{"compound": "L12 Pt3Sn", "space_group": "Pm-3m", "method": "DFT-HSE06", "DOS within ~0.4 eV of E_F [states/eV per atom]": 0.241}
{"compound": "ordered TlBr0.8I0.2", "space_group": "I4/mmm", "method": "DFT-r2SCAN", "average volume per atom [A^3/atom]": 38.7}
{"compound": "Ta6Mg3O11", "space_group": "P-3m1", "system": "Se(O) (next to 4 Ta), 1/22 substitution", "method": "DFT-r2SCAN", "ΔE_sub [eV]": 6.57}
{"compound": "La6P5S", "space_group": "C2/m", "method": "SG4", "DOS within ~0.4 eV of E_F [states/eV per atom]": 0.211}
{"compound": "Ga3SeS2", "space_group": "Cm", "method": "HSE06+D3(BJ)", "remark": "doubtful: it includes the strain energy of another functional's geometry", "formation enthalpy [eV atom⁻¹]": -0.77}
{"compound": "CaLaAuZn", "space_group": "F-43m", "system": "(110) surface, 5.2 Å film", "method": "PET-OMAD-S (machine-learned potential)", "surface energy γ [J m⁻²]": 0.67}
{"compound": "HgZn5Te6", "space_group": "R3", "system": "As substituting for Te (site 2 of 4), 1 in 12", "method": "DFT-HSE06", "calculated largest energy gap near the Fermi level [eV]": 1.603, "calculated energy separation between the highest filled and lowest empty states [eV]": 0.000}
{"compound": "GdSeO3Cl", "space_group": "Pnma", "system": "(010) surface plane, 10.5 Å thin film", "method": "DFT-HSE06", "calculated bandgap [eV]": 5.62}
{"compound": "AgPt2Sc4", "space_group": "R-3m", "system": "(10-11) surface plane, 3.9 Å thin film", "method": "DFT-PBEsol", "DOS within ~0.2 eV of E_F [states/eV per atom]": 0.947}
{"compound": "Zn2Cd4S5Se", "space_group": "P1", "method": "DFT-HSE06", "volumetric mass density [g/cm³]": 4.722, "average distance from each atom to its closest neighbor [Å]": 2.433, "a [Å]": 5.765, "unit cell dimension b [Å]": 5.796, "c [Å]": 9.091, "average distance d_avg from Zn to the 4 nearest atoms [Å]": 2.380}
{"compound": "AlTi4SiN2", "space_group": "P-6m2", "system": "(11-20) surface plane, 4.4 Å thin film", "method": "DFT-PBEsol", "work function φ [eV]": 3.45}
{"compound": "palmierite-type V2Sr3O8", "system": "Ga(V), 1/4 substitution", "method": "PBEsol+U", "remark": "doubtful: the moment doesn't fit the electron count, so bands are partly filled on this k-mesh", "net μ_spin per cell [Bohr magnetons]": 0.749, "maximum spin magnetic moment on a single atom [Bohr magnetons]": 0.260}
{"compound": "YInSe2", "space_group": "R3m", "method": "MACE-MPA-0 (machine-learned potential)", "formation enthalpy [eV atom⁻¹]": -1.31}
{"compound": "Zr3Ti3GeSi2", "space_group": "P31m", "system": "Hf substituting for Ti, 1 in 9", "method": "DFT-r2SCAN", "a [Å]": 7.103, "c [Å]": 3.702, "average distance from the impurity site to the 12 nearest atoms [Å]": 2.978, "lattice volume change on a per-atom basis [%]": 1.098}
{"compound": "ordered Cs0.875Na0.125Te", "space_group": "Cm", "method": "PET-OMat-S+D3(BJ) (machine-learned potential)", "compression modulus [GPa]": 13}
{"compound": "ReMo3S4Se4", "space_group": "P3m1", "system": "Te(Se) (site 3 of 4), 1/12 substitution", "method": "rVV10", "ΔE_sub [eV]": 0.78}